First-principles data

Formula & Symmetry & Theory & Volume [Å3/atom] \\
\hline
SrCaO2 & Fd-3m & r2SCAN & 15.4 \\
BiCu4O3 & Cc & r2SCAN+rVV10 & 13.3 \\
LiNiMnO4 & Imma & r2SCAN+U & 9.6 \\
Ti2SnO4 & I41/a & r2SCAN+U+rVV10 & 13.1 \\
In4Sn3O12 & R3 & r2SCAN & 12.1 \\
CaAgTe2 & C2 & r2SCAN & 30.1 \\
ZnIr2S5 & C2/m & r2SCAN+rVV10 & 17.2 \\
In2WN4 & P4122 & r2SCAN & 13.1 \\